* H diffusion along the Σ3(112)[1-10] symmetric tilt GB in fcc Al: DFT-r2SCAN (remark: this method missed its lab check) segregation energy relative to the most stable site in bulk Al (negative = favourable) -0.34 eV
* diffusive transport of hydrogen along the Al(111)/TiN(111) coincidence interface (TiN terminated by Ti), lattices matched 13:12 by surface cells, in-plane rotation 16.1°, TiN lattice strained to fit by -1.7% and -1.7%: RPBE (remark: the same calculation in r2SCAN missed its lab check; an idealized interface) segregation energy relative to the most stable site in bulk Al (negative = favourable) -0.61 eV